Simulation summary

PBEsol predicts that W_Nb in body-centered cubic Nb (remark: a doubtful electronic state; this method missed its lab check) has a principal value of the isotropic elastic dipole tensor, P (positive = expansive) of -2.6 eV.
r2SCAN+rVV10 predicts that the band of the antisymmetric N-H stretch of weakly hydrogen-bonded NH2 bonded to Ga (2 modes per cell) at the reacting site before the step N-H* + SiMe3(NMe2) → N-SiMe3* + HNMe2 on (NH₂ + H)/GaN(10-10) at full coverage (one NH₂ atop each surface Ga, one H atop each surface N) (simulation cell of 1.0 nm²) has an intensity-weighted band centre (harmonic) of 3513 cm⁻¹ and a harmonic frequency with H replaced by D of 2582 cm⁻¹.
LAK on r2SCAN geometries gives an In atom (bonded to 4 O and 1 H; to 5 O without the defect; 1.82 Å from the defect) at an O vacancy with one H 4.3 Å away (charge -1; as H on metal; the missing O was bonded to 2 In and 1 Ga; the metals nearest to the vacant site are In at 1.8 Å, In at 2.0 Å, In at 2.2 Å, In at 2.3 Å and In at 3.8 Å) in amorphous In-Ga mixed oxide with a molar In-to-Ga ratio of 2:1 (remark: such values missed their lab check, which had only other elements; a learned potential made the glass; it may ionize in a larger cell; metals trap two of the electrons, and in HSE06 such forms are almost never as stable as charge +1) a ¹¹⁵In quadrupolar coupling constant C_Q of -136 MHz.
HSE06-D3(BJ) on r2SCAN+rVV10 geometries predicts that a bilayer of boron phosphide on MoSSe (Se-Mo-S from the bottom) midway between AbA Ba and AbA Cb stacking (stacking notation starts at the bottom, capitals mark anions, common in-plane lattice imposed on the layers) (remark: not checked against measurements) has an electrostatic potential step Δφ across the slab (vacuum above minus below) of -635.2 mV.
transition-state theory with Eckart tunneling on ωB97M-V//ωB97X-D3(BJ) predicts that the gas-phase insertion SiCl4 + SiHCl → SiHCl2SiCl3 (remark: this method missed its lab check on rates; may be far slower at low pressure) has a base-10 logarithm of the limiting high-pressure rate constant k_∞ in cm³ molecule⁻¹ s⁻¹ at 100 °C of -17.1, a base-10 logarithm of the limiting high-pressure rate constant k_∞ in cm³ molecule⁻¹ s⁻¹ at 200 °C of -16.5, a base-10 logarithm of the limiting high-pressure rate constant k_∞ in cm³ molecule⁻¹ s⁻¹ at 300 °C of -16.0 and a base-10 logarithm of the limiting high-pressure rate constant k_∞ in cm³ molecule⁻¹ s⁻¹ at 400 °C of -15.7.
r2SCAN+rVV10 predicts that a rearranged form of bare C54-TiSi2(001), after adsorbing 3.8 I per nm² (1.57 nm² cell) (remark: a rebuilt layer, which a real surface needn't reach; r2SCAN+rVV10's magnetism here may be an artefact) has an average Bader charge on added I atoms coordinated to 1 Ti of -0.48 e and a mean I-Ti bond length for added iodine bonded to 1 Ti of 2.634 Å.
rev-vdW-DF2//r2SCAN+rVV10 gives the reaction Y* + 3 F* + 2 Sn(acac)2(g) → YF(acac)2(g) + 2 SnF(acac)(g) at the added Y atom (originally bonded to 6 F) on YF₃(010) surface with one added formula unit of YF₃ (cell area 1.66 nm²) (remark: r2SCAN+rVV10 missed its lab check on which materials etch) a ΔE_overall per atom removed of 1.43 eV.
RPBE on r2SCAN+rVV10 geometries gives a shorted capacitor of wurtzite AlN (0001) between TiC(110) electrodes (8 cation planes thick, rock-salt TiC strained to fit the film, single domain) (remark: the same calculation in r2SCAN+rVV10 missed its lab check; an electrode reconstructed; an interface reacted; includes any change in the interface's bonding) a Δφ_Bn on switching P from pointing toward the electrode to pointing away from it of 0.39 eV.
ωB97M-V/C-PCM//B3LYP-D4 predicts that the aqueous cleavage of the Ga-O bond of GaCl2(H2O)-OGa(OH)2(H2O) (a cluster model of Ga2O3) by HF (3 further explicit waters, etchant at 1 mol/L, a path on which the metal first binds the new group) (remark: this method missed its lab check; the metal has fewer neighbors than in many solids, so may react far more easily than its film; the metal may hold too few waters; ωB97M-V's barriers on metals are below measured ones; forms with a further bridge, which can be much lower, were left out) has a Gibbs free energy of activation ΔG‡ at 25 °C for the greatest climb from the reactants or any previously reached minimum of 16.7 kJ/mol and a log10 of the pseudo-first-order Eyring rate constant per bond in s⁻¹ at 25 °C and 1 mol/L etchant of 9.9.
HSE06 on r2SCAN geometries predicts that mercury-doped InP (F-43m) with a dopant concentration of 6.1×10²⁰ atoms/cm³ (3.12% of the indium replaced) (ordered doping with neutral centers, lattice parameters constrained to undoped r2SCAN+rVV10 values, excluding spin-orbit coupling) (remark: not checked against measurements) has a carrier group velocity at the Fermi surface divided by that of the pristine host band, corrected for the array's zone folding of 1, a spectral weight retained by the unfolded band at E_F of 87 %, a mercury admixture in the band at the Fermi energy of 4.5 % and a projected weight of the undoped band on the atom to be replaced, at the Fermi surface of 0.8 %.
r2SCAN with a full core hole predicts that an O atom (neighbours Ga at 1.88 Å (which has 4 O), Zn at 2.00 Å (4 O), In at 2.14 Å (5 O), In at 2.38 Å (6 O)) in amorphous In-Ga-Zn-O (In:Ga:Zn = 2:1:3) (sample 7, generated by quenching, no defect introduced, smeared by 1 eV, energy axis anchored to the peak position measured for ZnO) (remark: not checked against measurements; a learned potential made the glass) has an O K-edge σ_abs at peak 1 of 2 of 0.88 Mb and an O K-edge absorption cross section at the 2nd of 2 peaks of 1.20 Mb.
HSE06 gives Co_C in CN₄Si₂ in Aea2 (remark: a charge may not be stable; the carriers may be the host's own; this method missed its lab check) a lowest value of q among the stable charge states of -3 e.